Compound, Symmetry, Functional, V/N [Å³ per atom]
tetragonal Mn3Ir, I4/mmm, DFT-r2SCAN, 14
LaScSnO5, Pbam, r2SCAN+rVV10, 14
cubic ZnSc2Se4, Fd-3m, DFT-r2SCAN, 24
monoclinic TiGe3, P21/m, DFT-r2SCAN, 19